Al2NP (R3m), (0001)-plane biaxial strain: -1.5% by N12 → cell volume per atom 14.0 A^3/atom
Hg2MgTeSSe (P21) by PET-MAD-S 1.6 (machine-learned potential) → cell volume per atom 29.2 A^3/atom